First-principles data

1. In2Ga3Sb5 in Imm2, (100) surface, 8.9 Å film: r2SCAN meta-GGA mean NN distance 2.685 Å, film thickness (nucleus to nucleus) 7.519 Å, shortest interatomic distance 2.638 Å
2. HfZrO4, (010) film, about 10 Å thick (on the ordered crystal's own axes), with Se for the outermost O: DFT (PBEsol) mean NN distance 2.199 Å, height difference Δz between the highest and lowest atoms 10.24 Å, shortest interatomic distance between a substituted site and the remainder of the film 2.821 Å
3. PdPtSn8 in C222, (100) surface, 9.6 Å film: DFT (PBEsol) mean NN distance 2.686 Å, film thickness (nucleus to nucleus) 8.888 Å, shortest interatomic distance 2.647 Å
4. PtNi3Al4 in P4/mmm, (110) surface, 6.1 Å film: DFT (PBEsol) mean NN distance 2.465 Å, film thickness (nucleus to nucleus) 4.399 Å, shortest interatomic distance 2.386 Å
5. cuprite Cu2O(111) slab, slab thickness = 4.9 Å: DFT (PBEsol) mean NN distance 1.835 Å, film thickness (nucleus to nucleus) 3.943 Å, shortest interatomic distance 1.816 Å
6. B2 CoFe(110) slab in Pm-3m, slab thickness = 6.0 Å: DFT (PBE) mean NN distance 2.428 Å, film thickness (nucleus to nucleus) 4.036 Å, shortest interatomic distance 2.391 Å
7. InScN2(010) slab in Pna2_1, slab thickness = 7.0 Å: DFT (PBEsol) mean NN distance 2.045 Å, film thickness (nucleus to nucleus) 5.332 Å, shortest interatomic distance 1.993 Å
8. LuPd3(111) slab in Pm-3m, slab thickness = 9.3 Å: DFT (PBEsol) mean NN distance 2.792 Å, film thickness (nucleus to nucleus) 6.871 Å, shortest interatomic distance 2.791 Å